DFT results

Within LDA, InGaPAs (Pm) (+2.4% biaxial strain in the (100) plane) is found to have a mean atomic volume of 23.8 Å³/atom.

Within LDA, cotunnite-type PbF$_2$ is found to have a hole effective mass m$_h$* harmonically averaged over directions of 1.602 m_e.

Zn$_2$AsI (R3m, rhombohedral) (+2% isotropic strain within the (0001) plane) was studied in PBEsol, where its calculated band gap equals 0.23 eV.

Within LDA, CaS (P6$_3$/mmc, hexagonal) (remark: doubtful: it includes the strain energy of another functional's geometry) is found to have an energy difference ΔE vs. the rock salt (B1) structure of 171.9 meV/atom.